Computed values

[a collision-limit estimate on r2SCAN-D4//PBE0-D3(BJ)] gas-phase reaction In(NMe2)(OiPr)2 → In(NMe2)(OiPr) + OiPr (remark: not checked against measurements): log10 of an upper bound on the high-pressure rate constant in s⁻¹ (400 °C) = 0.1
[a collision-limit estimate on PBE0-D3(BJ)] the gas-phase reaction TaCl5(PH3) → TaCl5 + PH3 (remark: not checked against measurements): log10 of an upper bound on the high-pressure rate constant in s⁻¹ (200 °C) = 9.7, log10 of an upper bound on the high-pressure rate constant in s⁻¹ (300 °C) = 10.9, log10 of an upper bound on the high-pressure rate constant in s⁻¹ (400 °C) = 11.8
[a collision-limit estimate on CCSD(T)//PBE0-D3(BJ)] gas-phase reaction Ga(allyl)Cl2 → GaCl2 + allyl (remark: not checked against measurements; the program warned about an electronic state): log10 of an upper bound on the high-pressure rate constant in s⁻¹ (400 °C) = -1.2